When indium at the Σ13 (31-40)[0001] symmetric tilt boundary of hexagonal close-packed Ru (one solute atom per 0.83 nm²) is calculated with DFT-r2SCAN (remark: only its sign was checked against measurements; the host has moments that may be an artifact), the Rice-Wang change in the work of separation per solute atom (negative if embrittling) (solute at its most stable site on either fracture surface) is -1.54 eV and the change in the work of separation per area (solute at its most stable site on either fracture surface) is -0.30 J/m².
When a surface O atom (bonded to 4 La; 0.9 Å below the adsorbate-free surface's top heavy atom) beside reacted HBr (split into Br (on La) and H (on O)) on pristine hexagonal La2O3(0001) (coverage 0.83 per nm²) is calculated with HSE06 ΔSCF on r2SCAN+rVV10 geometries (remark: its lab check passed, but had no case like this; other products may be lower; a little less sure, as it converged slowly), the core-level O 1s binding energy (from the vacuum level of the adsorbate-free surface, calibrated to one measured line) is 532.95 eV.
When the aqueous cleavage of the Si-N bond of Si(NH2)3-NH2 (a cluster model of silicon nitride) by H3PO4 (4 further explicit waters, etchant at 1 mol/L, associative path) is calculated with LC-ωPBE-D3(BJ)/SMD//B3LYP-D4 (remark: this method missed its lab check), the Gibbs energy of the reactant complex relative to the separated reactants (25 °C) is -17.8 kJ/mol, the Gibbs energy of the first transition state relative to the separated reactants (Si-O forms, 25 °C) is 2.2 kJ/mol, the Gibbs energy of the first intermediate relative to the separated reactants (adduct, 25 °C) is -32.0 kJ/mol, the Gibbs energy of the second transition state relative to the separated reactants (3 H transfers, 25 °C) is -30.4 kJ/mol, the Gibbs energy of the second intermediate relative to the separated reactants (adduct, 25 °C) is -88.0 kJ/mol and the Gibbs energy of the third intermediate relative to the separated reactants (adduct, 25 °C) is -76.6 kJ/mol.
When Zn2SnO4 (P4122) with Sb on 6.25% of the Zn sites (1.5×10²¹ cm⁻³) (periodic array of neutral dopants, site beside 4 O, at the undoped r2SCAN lattice, site symmetry 2, no spin-orbit coupling) is calculated with TASK on r2SCAN geometries (remark: not checked against measurements), the dopant scattering potential for electrons (rms matrix element times cell volume, between states 0.81 Å⁻¹ apart and 1.69 eV from the band edge) is 150 eV Å³.
We ran DFT-PBEsol on Zn0.67Mg0.33O in the flat-layer P6_3/mmc-type hexagonal structure (planarity imposed), 16.7% of cation sites occupied by Ca (stress-free, one quasi-random Zn24Mg16Ca8O48 cell) (remark: not checked against measurements) and found that its energy relative to the wurtzite phase is 22.3 meV per formula unit.
We ran PBEsol ΔSCF on r2SCAN+rVV10 geometries on a C atom (in C2H5; bonded to 3 H and C) of reacted ZnEt2 (split into C2H6OZn (with OH from the slab, on O) and C2H5 (on Ge)) on Ge(100)-(2×1) slab with one OH at the same end of every dimer in a row and one H at the opposite end (coverage 0.78 per nm²) (remark: not checked against measurements; other products may be lower) and found that its core-level C 1s binding-energy shift (relative to C bonded to 3 H and C in gaseous ZnEt2) is -1.26 eV.
When the reaction ZrI3* + F* + HI(g) → ZrI4* + HF(g) at the added Zr atom (originally bonded to 6 F) on β-ZrF4(100) slab with one ZrF4 unit added (1.54 nm² cell) is calculated with ωB97M-V//r2SCAN+rVV10 (remark: not checked against measurements), the reaction energy of the ligand's uptake is 0.90 eV.
When an In atom (neighbours O at 2.06, 2.09, 2.14, 2.16 and 2.33 Å; nearest metal In at 3.23 Å; 7.03 Å from the defect) at an O vacancy holding one H (charge 0; as H on metal; the missing O was bonded to 2 Ga and 1 Zn; nearest metals Ga at 1.7 Å, Zn at 2.0 Å, Ga at 2.3 Å, Zn at 3.2 Å and Ga at 3.3 Å) in amorphous In-Ga-Zn-O (In:Ga:Zn = 1:3:6) is calculated with LAK on r2SCAN geometries (remark: not checked against measurements; a learned potential made the glass; the isotropic part lacks core polarization; this form is never the stable one in HSE06), the isotropic ¹¹⁵In hyperfine coupling is 65.4 MHz, the principal ¹¹⁵In hyperfine value (smallest in size) is 62.9 MHz, the principal ¹¹⁵In hyperfine value (middle in size) is 63.0 MHz and the principal ¹¹⁵In hyperfine value (largest in size) is 70.1 MHz.
When Al on Si's site next to Si on Hf's site in HfSiO4 (I41/amd) (charge 0, spin 1/2, about C1 symmetry) is calculated with r2SCAN on HSE06 geometries (remark: a lower, rearranged state exists), the net spin on all the Al atoms is 0.00 electrons, the net spin on all the Hf atoms is 0.00 electrons, the net spin on all the O atoms is 1.02 electrons and the net spin on all the Si atoms is -0.01 electrons.
We ran r2SCAN+rVV10 on GaN (wurtzite), Mg content 8.33% and Si content 8.33% of cation sites ((0001) film at -2% biaxial strain, one quasi-random Ga40Mg4Si4N48 cell, lowest unconstrained path found for polarization reversal in 48 formula units) and found that its volume per cation site (at the transition state) is 22.27 Å³, its c/a ratio (at the transition state) is 1.716 and its computed band gap (at the transition state) is 2.34 eV.
We ran DD-r2SCAN on P on Si's site next to a vacancy of N in beta-Si3N4 (P63/m) (on the N site with 3 Si neighbours at a mean 1.74 Å, net spin 1 μB at charge -1 and 0 μB at charge -2) (remark: one charge is never the lowest (negative U); such values missed their lab check) and found that its relaxation energy (charge -1, from the geometry of charge -2) is 1.45 eV, its Huang Rhys factor (charge -1, from the geometry of charge -2) is 24, its effective phonon energy (charge -1, along the -1/-2 configuration coordinate) is 55 meV, its relaxation energy (charge -2, from the geometry of charge -1) is 1.45 eV, its Huang Rhys factor (charge -2, from the geometry of charge -1) is 29 and its effective phonon energy (charge -2, along the -1/-2 configuration coordinate) is 46 meV.
When the reaction HfCp2Cl2* + Si* → HfCp2Cl* + SiCl* on Si-terminated HfSi(210) (axes b < c < a) is calculated with r2SCAN+rVV10//rev-vdW-DF2 (remark: the same calculation in rev-vdW-DF2 missed its lab check; only an estimate, as no saddle converged), the activation barrier from the separately adsorbed reactants is 0.77 eV.